Calculated properties

| Formula | Method | Remark | Cu-Cl distance in the transition state (breaking bond) [Å] | Al-Cl distance in the transition state (forming bond) [Å] | Magnitude of the transition state's imaginary frequency (rigid slab) [cm-1] | Net Bader charge on the adsorbate in the transition state [e] | Zero-point correction to the forward barrier [eV] |
|---|---|---|---|---|---|---|---|
| reaction Al(CH3CH(CH2)CH3)2* + CuCl* → Al(CH3CH(CH2)CH3)2Cl* + Cu* on Al/Cu-terminated θ-CuAl2(101) | rev-vdW-DF2 | the saddle is only one stage's, and another may be higher; DFT didn't follow the whole path | 2.92 | 2.54 | 26 | -1.15 | 0.01 |